Crystal	Symmetry	System	Theory	Remark	Lowest Γ-point phonon frequency excluding acoustic modes (imaginary reported as negative) [cm^-1]
PtRuO$_4$	Cmmm	biaxial ε$_∥$ = -2.4%, (001) plane	HISS	doubtful: the run may have ended in a false, metastable or unconverged electronic or spin state	-748.2